Computed values

intermetallic VRe<sub>3</sub> [Fm-3m, cubic], no spin by DFT-r2SCAN -> density 17.63 g/cm³, cohesive energy 6.94 eV/atom, states at Fermi level 0.832 per eV per atom
CuCoF<sub>6</sub> (copper cobalt fluoride) [C2/m, monoclinic] by r²SCAN+U -> density 4.13 g/cm³
FeO (iron oxide) [C2/c, monoclinic] by r²SCAN+U -> density 5.67 g/cm³, energy above competing phases 93 meV/atom; vs expt.: FeO (wustite, Fm-3m): density 5.956 g/cm³ (from cell volume)
KGe<sub>3</sub>AsSe<sub>5</sub> [P1, triclinic] by DFT-r2SCAN -> density 4.28 g/cm³, energy above competing phases 55 meV/atom, cohesive energy 3.25 eV/atom